Crystal	Symmetry	Case	Theory	Remark	Result
diamond cubic Si	Fd-3m	Bi on Si's site next to S on Si's site, charge 0, spin 1/2, about Cs symmetry, nucleus: Si with 4 Si at 2.35 to 2.37 Å, 3.73 Å from the atom with the most spin, mean of 2 alike	DD-PBE0 on HSE06 geometries	probably depends on the cell's size; the isotropic part lacks core polarization	isotropic HFCC of ²⁹Si -17.9 MHz; ²⁹Si anisotropic HFCC A_aniso (A∥ = A_iso + 2A_aniso) -0.88 MHz
CdF2(111) surface	-	reaction Cd* + 2 F* + HI(g) → Cd vacancy + CdFI(g) + HF(g) at a top Cd atom (originally bonded to 7 F), 1.50 nm² slab cell	r2SCAN+rVV10	this method missed its lab check on which materials etch	overall reaction energy, normalized per atom removed 3.50 eV
hydroxylated α-Al2O3(0001), with 15.3 bridging OH per nm²	-	O atom (in a molecule with no bond to the surface; bonded to C; accepting 2 H bonds from O) of intact adsorbed EtCOOH, coverage 0.73 per nm²	PBEsol ΔSCF on r2SCAN+rVV10 geometries	not checked against measurements	O 1s chemical shift referenced to O bonded to C in gas-phase EtCOOH -1.51 eV
atomic Cl adsorbed on Si-terminated PtSi(011) (axes b < a < c) precovered with 3.8 CH2CHCH2 per nm²	-	1.58 nm² cell	rev-vdW-DF2	-	closest Cl(ads)–Si(surf) contact 2.12 angstrom
4H-SiC	-	rhenium atom occupying a silicon lattice site, 4H polytype, charge 0, spin 1/2, on the hexagonal site of Si, about Cs symmetry, nucleus: Si with 4 C at 1.88 to 1.90 Å, 3.1 Å from the atom with the most spin, mean of 2 alike	PBEsol on HSE06 geometries	a mean over unlike nuclei or directions	spin density integrated over the atom's Voronoi cell 0.021 electrons
monoclinic HfO2	-	silicon atom occupying a hafnium lattice site adjacent to a calcium atom occupying a hafnium lattice site, charge -1, spin 1/2, about C1 symmetry, nucleus: Hf with 7 O at 1.99 to 2.27 Å, 2.24 Å from the atom with the most spin	HSE06	this charge is never the stable one	spin density integrated over the atom's Voronoi cell -0.015 electrons; atomic s spin population ρ_s (PAW sphere) -0.001 electrons; p contribution to the site's PAW-sphere spin magnetisation -0.001 electrons; N_d↑ − N_d↓ in the atom's PAW sphere -0.014 electrons
RuCl2(CO)3 adsorbed on the Ru(0001) surface precovered with 7.9 × 10^14 O atoms/cm²	-	slab cell with a surface area of 1.02 nm²	RPBE//rev-vdW-DF2	the same calculation in rev-vdW-DF2 missed its lab check on clean surfaces	adsorption energy (negative values indicate binding) -0.34 eV
ZrHfO4	Pc	yttrium atom occupying a hafnium lattice site adjacent to a tantalum atom occupying a hafnium lattice site, atomically ordered alloy, global-minimum geometry for each charge state q	DD-r2SCAN	not checked against measurements	relaxation volume for q = -1, E_F at the VBM 5.6 Å3; relaxation volume in charge state -1 with the Fermi level at the conduction band minimum 3.4 Å3